Relaxed structures from a DFT study of the etch step (*Ge)(*GeH)GeI2 + I2(g) → (*Ge)GeI3 + *GeHI (I2 breaking the Ge-Ge chain bond; once the site has reacted with 1 HI) on Ge(110), with one H on each top Ge atom

They can include metastable forms and reference structures, such as a clean host or a free molecule. Learned potentials proposed many of the starting structures, and made any amorphous part.

A slab (Ge60H23I), relaxed in r2SCAN+rVV10 with the first 24 atoms held:
84
Lattice="11.9997 0 0 0 11.3135 0 0 0 25" pbc="T T F"
H 2 0.518 6
H 6 0.518 6
H 10 0.518 6
H 0 3.724 6
H 4 3.724 6
H 8 3.724 6
H 2 6.175 6
H 6 6.175 6
H 10 6.175 6
H 0 9.381 6
H 4 9.381 6
H 8 9.381 6
Ge 2 1.414 7.253
Ge 6 1.414 7.253
Ge 10 1.414 7.253
Ge 0 2.828 7.253
Ge 4 2.828 7.253
Ge 8 2.828 7.253
Ge 2 7.071 7.253
Ge 6 7.071 7.253
Ge 10 7.071 7.253
Ge 0 8.485 7.253
Ge 4 8.485 7.253
Ge 8 8.485 7.253
Ge 0 4.242 9.233
Ge 4.001 4.242 9.233
Ge 7.998 4.242 9.233
Ge 2 5.656 9.232
Ge 6 5.658 9.235
Ge 9.999 5.656 9.232
Ge 0 9.905 9.23
Ge 4 9.899 9.235
Ge 8 9.899 9.235
Ge 2.002 11.312 9.232
Ge 6 11.311 9.236
Ge 9.997 11.312 9.232
Ge 2.003 1.408 11.226
Ge 6 1.408 11.238
Ge 9.997 1.408 11.226
Ge 0 2.817 11.217
Ge 4.001 2.826 11.224
Ge 7.999 2.827 11.224
Ge 1.996 7.078 11.217
Ge 6 7.076 11.227
Ge 10.003 7.078 11.217
Ge -0.001 8.496 11.221
Ge 4 8.491 11.232
Ge 8 8.491 11.231
Ge 2 0 13.225
Ge 10 0 13.225
Ge 0 4.227 13.205
Ge 3.995 4.263 13.199
Ge 8.005 4.263 13.198
Ge 1.985 5.654 13.197
Ge 6 5.671 13.223
Ge 10.015 5.654 13.197
Ge 0 9.898 13.225
Ge 3.99 9.886 13.244
Ge 8.01 9.886 13.243
Ge 6 11.288 13.238
Ge 6 1.512 15.144
Ge 2 1.429 15.197
Ge 10 1.429 15.198
Ge 0 2.814 15.189
Ge 3.971 2.851 15.181
Ge 8.029 2.85 15.179
Ge 1.988 7.058 15.176
Ge 6 7.086 15.211
Ge 10.01 7.058 15.176
Ge 3.98 8.442 15.207
Ge 8.02 8.444 15.208
Ge 0 8.454 15.188
H 0.002 3.719 16.435
H 4.002 3.73 16.443
H 7.999 3.73 16.441
H 1.973 6.15 16.421
H 6.001 6.169 16.448
H 10.023 6.15 16.42
H -0.001 9.343 16.445
H 2.016 0.543 16.455
H 9.985 0.543 16.455
H 3.925 9.323 16.463
H 8.075 9.325 16.463
I 6.003 0.256 17.391

A slab (Ge60H24I2), relaxed in r2SCAN+rVV10 with the first 24 atoms held:
86
Lattice="11.9997 0 0 0 11.3135 0 0 0 25" pbc="T T F"
H 2 0.518 6
H 6 0.518 6
H 10 0.518 6
H 0 3.724 6
H 4 3.724 6
H 8 3.724 6
H 2 6.175 6
H 6 6.175 6
H 10 6.175 6
H 0 9.381 6
H 4 9.381 6
H 8 9.381 6
Ge 2 1.414 7.253
Ge 6 1.414 7.253
Ge 10 1.414 7.253
Ge 0 2.828 7.253
Ge 4 2.828 7.253
Ge 8 2.828 7.253
Ge 2 7.071 7.253
Ge 6 7.071 7.253
Ge 10 7.071 7.253
Ge 0 8.485 7.253
Ge 4 8.485 7.253
Ge 8 8.485 7.253
Ge 9.987 0.001 9.217
Ge 0.006 4.246 9.22
Ge 4.016 4.232 9.226
Ge 9.995 5.646 9.23
Ge 2.014 5.659 9.232
Ge 6.004 5.658 9.233
Ge 4.015 9.91 9.236
Ge 7.988 9.91 9.23
Ge 11.981 9.911 9.219
Ge 1.999 11.295 9.218
Ge 5.998 0.023 9.297
Ge 7.991 4.227 9.254
Ge 2.004 1.387 11.201
Ge 9.998 1.393 11.212
Ge 0.006 2.803 11.181
Ge 3.994 2.804 11.208
Ge 6.014 7.073 11.222
Ge 9.981 7.067 11.212
Ge 2.001 7.157 11.165
Ge 4.034 8.526 11.246
Ge 8.001 8.498 11.214
Ge 11.976 8.505 11.204
Ge 7.999 2.803 11.262
Ge 6.007 1.389 11.396
Ge 0.002 4.305 13.083
Ge 3.892 4.339 13.074
Ge 1.944 5.765 13.121
Ge 5.961 5.613 13.176
Ge 9.968 5.62 13.18
Ge 0.016 9.887 13.216
Ge 2.015 11.309 13.209
Ge 10.025 11.302 13.207
Ge 7.958 4.184 13.273
Ge 8.058 9.824 13.269
Ge 4.015 9.885 13.309
Ge 6.071 11.234 13.487
H 5.189 2.318 14.929
Ge 0.044 2.951 15.049
Ge 1.957 1.493 15.118
Ge 10.155 1.476 15.12
Ge 3.819 3.029 15.073
Ge 5.97 6.985 15.16
Ge 10.038 6.988 15.17
Ge 1.964 7.06 15.177
Ge 8.01 8.288 15.164
Ge 3.988 8.393 15.235
Ge 11.978 8.453 15.186
Ge 8.135 2.831 15.349
Ge 6.563 0.983 15.889
H 10.462 0.596 16.328
H 0.026 3.817 16.32
H 3.893 3.928 16.308
H 1.858 0.661 16.399
H 1.927 6.087 16.368
H 5.98 6.07 16.399
H 10.092 6.078 16.409
H 7.987 9.107 16.449
H 11.946 9.342 16.442
H 8.289 3.782 16.55
H 4.012 9.262 16.502
I 4.662 0.997 17.674
I 8.129 11.297 17.823

A slab (Ge60H24I4), relaxed in r2SCAN+rVV10 with the first 24 atoms held:
88
Lattice="11.9997 0 0 0 11.3135 0 0 0 25" pbc="T T F"
H 2 0.518 6
H 6 0.518 6
H 10 0.518 6
H 0 3.724 6
H 4 3.724 6
H 8 3.724 6
H 2 6.175 6
H 6 6.175 6
H 10 6.175 6
H 0 9.381 6
H 4 9.381 6
H 8 9.381 6
Ge 2 1.414 7.253
Ge 6 1.414 7.253
Ge 10 1.414 7.253
Ge 0 2.828 7.253
Ge 4 2.828 7.253
Ge 8 2.828 7.253
Ge 2 7.071 7.253
Ge 6 7.071 7.253
Ge 10 7.071 7.253
Ge 0 8.485 7.253
Ge 4 8.485 7.253
Ge 8 8.485 7.253
Ge 1.996 0 9.234
Ge 0.005 4.247 9.236
Ge 4.003 4.23 9.247
Ge 7.998 4.256 9.212
Ge 2.017 5.662 9.241
Ge 5.99 5.66 9.237
Ge 10 5.658 9.231
Ge 0 9.89 9.237
Ge 3.992 9.898 9.238
Ge 8 9.895 9.239
Ge 5.996 11.297 9.232
Ge 10.001 11.307 9.228
Ge 1.997 1.409 11.225
Ge 6.007 1.431 11.224
Ge 9.998 1.403 11.216
Ge 8.006 2.841 11.186
Ge 11.998 2.822 11.217
Ge 2.012 7.065 11.249
Ge 9.995 7.052 11.238
Ge 0.007 8.459 11.219
Ge 7.98 8.461 11.216
Ge 3.991 2.834 11.261
Ge 5.979 7.051 11.253
Ge 4.019 8.521 11.251
Ge 1.974 0.025 13.231
Ge 11.98 4.228 13.207
Ge 7.942 4.264 13.168
Ge 1.99 5.643 13.237
Ge 9.987 5.63 13.229
Ge 0.035 9.844 13.213
Ge 6.096 11.245 13.161
Ge 10.051 11.253 13.175
Ge 3.975 4.209 13.288
Ge 5.943 5.687 13.288
Ge 8.071 9.823 13.261
Ge 3.985 9.947 13.295
H 6.836 1.403 14.39
Ge 7.948 2.546 14.895
Ge 10.007 1.317 15.163
Ge 1.878 1.409 15.23
Ge 11.911 2.812 15.178
Ge 9.998 7.03 15.212
Ge 1.989 7.076 15.206
Ge 11.982 8.439 15.204
Ge 3.822 2.837 15.319
Ge 5.957 7.13 15.286
Ge 8.017 8.426 15.263
Ge 3.955 8.508 15.25
H 5.045 1.936 15.416
H 1.818 0.471 16.44
H 9.927 0.472 16.44
H 11.859 3.696 16.433
H 10.036 6.116 16.445
H 11.963 9.359 16.435
H 3.811 9.457 16.444
H 3.747 3.789 16.507
H 2.003 6.176 16.452
H 5.909 6.153 16.453
H 8.162 9.375 16.462
I 7.256 3.528 17.103
Ge 6.113 10.678 17.542
I 4.246 0.881 18.659
I 5.639 8.367 18.785
I 8.304 11.284 18.901

A slab (Ge60H24I2), relaxed in r2SCAN+rVV10 with the first 24 atoms held:
86
Lattice="11.9997 0 0 0 11.3135 0 0 0 27.5" pbc="T T F"
H 2 0.518 6
H 6 0.518 6
H 10 0.518 6
H 0 3.724 6
H 4 3.724 6
H 8 3.724 6
H 2 6.175 6
H 6 6.175 6
H 10 6.175 6
H 0 9.381 6
H 4 9.381 6
H 8 9.381 6
Ge 2 1.414 7.253
Ge 6 1.414 7.253
Ge 10 1.414 7.253
Ge 0 2.828 7.253
Ge 4 2.828 7.253
Ge 8 2.828 7.253
Ge 2 7.071 7.253
Ge 6 7.071 7.253
Ge 10 7.071 7.253
Ge 0 8.485 7.253
Ge 4 8.485 7.253
Ge 8 8.485 7.253
Ge 9.987 0.001 9.217
Ge 0.006 4.246 9.22
Ge 4.016 4.232 9.226
Ge 9.995 5.646 9.23
Ge 2.014 5.659 9.232
Ge 6.004 5.658 9.233
Ge 4.015 9.91 9.236
Ge 7.988 9.91 9.23
Ge 11.981 9.911 9.219
Ge 1.999 11.295 9.218
Ge 5.998 0.023 9.297
Ge 7.991 4.227 9.254
Ge 2.004 1.387 11.201
Ge 9.998 1.393 11.212
Ge 0.006 2.803 11.181
Ge 3.994 2.804 11.208
Ge 6.014 7.073 11.222
Ge 9.981 7.068 11.212
Ge 2.001 7.157 11.165
Ge 4.034 8.526 11.246
Ge 8.001 8.498 11.214
Ge 11.976 8.505 11.204
Ge 7.999 2.803 11.262
Ge 6.007 1.389 11.396
Ge 0.002 4.305 13.083
Ge 3.892 4.339 13.074
Ge 1.944 5.765 13.121
Ge 5.961 5.613 13.176
Ge 9.968 5.62 13.18
Ge 0.016 9.887 13.216
Ge 2.015 11.309 13.209
Ge 10.025 11.302 13.207
Ge 7.958 4.184 13.273
Ge 8.058 9.824 13.269
Ge 4.015 9.885 13.309
Ge 6.071 11.234 13.487
H 5.189 2.318 14.929
Ge 0.044 2.951 15.049
Ge 1.957 1.493 15.118
Ge 10.155 1.476 15.12
Ge 3.819 3.029 15.073
Ge 5.97 6.985 15.16
Ge 10.038 6.988 15.17
Ge 1.964 7.06 15.177
Ge 8.01 8.288 15.164
Ge 3.988 8.393 15.235
Ge 11.978 8.453 15.186
Ge 8.135 2.831 15.349
Ge 6.563 0.983 15.889
H 10.462 0.596 16.328
H 0.026 3.817 16.32
H 3.893 3.928 16.308
H 1.858 0.661 16.399
H 1.927 6.087 16.368
H 5.98 6.07 16.399
H 10.092 6.078 16.409
H 7.987 9.107 16.449
H 11.946 9.342 16.442
H 8.289 3.782 16.55
H 4.012 9.262 16.502
I 4.662 0.997 17.674
I 8.129 11.297 17.823

A slab (Ge60H24I4), relaxed in r2SCAN+rVV10 with the first 24 atoms held:
88
Lattice="11.9997 0 0 0 11.3135 0 0 0 27.5" pbc="T T F"
H 2 0.518 6
H 6 0.518 6
H 10 0.518 6
H 0 3.724 6
H 4 3.724 6
H 8 3.724 6
H 2 6.175 6
H 6 6.175 6
H 10 6.175 6
H 0 9.381 6
H 4 9.381 6
H 8 9.381 6
Ge 2 1.414 7.253
Ge 6 1.414 7.253
Ge 10 1.414 7.253
Ge 0 2.828 7.253
Ge 4 2.828 7.253
Ge 8 2.828 7.253
Ge 2 7.071 7.253
Ge 6 7.071 7.253
Ge 10 7.071 7.253
Ge 0 8.485 7.253
Ge 4 8.485 7.253
Ge 8 8.485 7.253
Ge 10.007 0.004 9.248
Ge 8.003 4.227 9.246
Ge 11.983 4.247 9.241
Ge 4.004 4.263 9.211
Ge 1.994 5.65 9.225
Ge 6.019 5.661 9.236
Ge 9.977 5.672 9.248
Ge 3.997 9.891 9.236
Ge 8.014 9.897 9.239
Ge 11.996 9.88 9.244
Ge 1.993 11.303 9.232
Ge 6.005 11.287 9.214
Ge 6.036 1.484 11.145
Ge 1.999 1.424 11.207
Ge 9.964 1.446 11.225
Ge 4.001 2.838 11.179
Ge 11.99 2.826 11.233
Ge 2.007 7.026 11.241
Ge 4.022 8.432 11.197
Ge 11.993 8.437 11.225
Ge 7.985 8.504 11.244
Ge 8.015 2.932 11.32
Ge 6.03 7.025 11.274
Ge 9.982 7.03 11.297
Ge 5.908 11.241 13.005
Ge 10.003 0.016 13.214
Ge 4.106 4.239 13.181
Ge 11.978 4.256 13.216
Ge 2.031 5.582 13.227
Ge 3.922 9.852 13.195
Ge 11.977 9.866 13.193
Ge 1.955 11.294 13.175
Ge 6.169 5.565 13.25
Ge 9.882 5.561 13.276
Ge 7.988 9.938 13.291
Ge 8.018 3.921 13.601
H 5.209 1.329 14.234
Ge 4.228 2.501 14.888
Ge 2.098 1.379 15.166
Ge 0.133 2.844 15.193
Ge 2.01 7.048 15.161
Ge 5.999 7.066 15.176
Ge 10.013 7.088 15.188
Ge 0.022 8.446 15.164
Ge 3.998 8.44 15.169
Ge 7.993 8.459 15.222
Ge 10.399 1.142 15.352
H 7.069 1.345 15.881
H 11.018 0.04 16.237
H 4.986 2.838 16.179
H 2.095 0.496 16.425
H 2.013 6.18 16.434
H 0.099 9.322 16.425
H 3.944 9.365 16.397
H 7.981 9.386 16.445
H 0.137 3.692 16.476
H 5.957 6.23 16.468
H 10.044 6.28 16.495
Ge 8.383 1.653 16.609
I 8.176 4.007 17.498
I 5.835 10.586 18.585
Ge 8.171 0.299 18.694
I 9.872 9.728 18.902
I 8.338 1.596 20.852
